Simulation summary

At the r²SCAN level, OsCoBa2O6 (#123) (ordered, space group P4/mmm, 67% unlike pairs) shows a calculated band gap of 0.00 eV. Measurements on GeSe3 (amorphous) find an optical gap of 2.04 eV (film, evaporated, as-deposited, Tauc plot). According to HSE, GeSe3 (#11) has a calculated band gap of 0.21 eV.